First-principles data

According to r2SCAN+U, ZnScMo3O8 (Cc) has an electrons per atom (filled shells, O 2p) of 5.0 and a band centre from the valence band top (filled shells, O 2p) of -4.07 eV. At the r2SCAN meta-GGA level, AuGa7La2 (P-4m2) shows a plasma frequency of 2.77 eV, a rms Fermi velocity of 6.05 ×10⁵ m/s, a resistivity times mean free path of 42.1 ×10⁻¹⁶ Ω m², a lowest plasma frequency of 1.65 eV, a highest plasma frequency of 3.19 eV and a resistivity times mean free path along best axis of 33.4 ×10⁻¹⁶ Ω m². At the r2SCAN+rVV10 level, CsH2RbSe2 (Pm) shows a volume of 30.5 Å³/atom. According to r2SCAN meta-GGA, La2CuTi3O10 (I-4m2) has an elastic constant (C11) of 348 GPa, an elastic constant (C12) of 92.7 GPa, an elastic constant (C13) of 104 GPa, an elastic constant (C33) of 144 GPa, an elastic constant (C44) of 64.2 GPa and an elastic constant (C66) of 104 GPa. At the r2SCAN+rVV10 level, C6H8KNO4 (C2/c) shows a nearest neighbours (C–H) of 1.08 Å, a nearest neighbours (C–O) of 1.23 Å, a nearest neighbours (O–N) of 1.27 Å, a nearest neighbours (C–C) of 1.33 Å, a nearest neighbours (C–N) of 1.36 Å and a nearest neighbours (K–O) of 2.69 Å. According to HSE06 hybrid DFT, CrO6SnY (Cc) has a sizes of the largest moments within atomic spheres (Cr) of 0.99 μB. At the r2SCAN meta-GGA level, Sr2CoN2 (C2/m) shows an electron mass (at 11° from the normal to the ab plane) of 0.82 m_e, an electron mass (at 11° from a) of 1.1 m_e and an electron mass (along b) of 4.3 m_e. According to r2SCAN meta-GGA, AmK3O6Sb2 (P-3m1) has a magnetisation of 0.30 T.